With transition-state theory on r2SCAN+rVV10 (no better than guessing on published processes), we obtain for the initial uptake of tetrakis(tert-butoxo)hafnium after the inhibitor acetic acid (100 Pa; a layer with a one-molecule gap in each cell wherever it stays) on bare W(110) surface versus an amorphous Si₃N₄ surface with 4.3 NH₂ per nm² and 4.3 NH per nm² (at 10 Pa precursor) (remark: this method missed its lab check on sticking probabilities; first steps on ideal surfaces, not a film's selectivity; one patch of a glass that a learned potential made; the slab has a lower form; this approach missed its lab check on selectivity; uptake on W(110) is rough) an orders of magnitude by which uptake on W(110) is faster than on Si₃N₄ at 150 °C of -14.8, an orders of magnitude by which uptake on W(110) is faster than on Si₃N₄ at 250 °C of -12.0 and an orders of magnitude by which uptake on W(110) is faster than on Si₃N₄ at 350 °C of -10.1.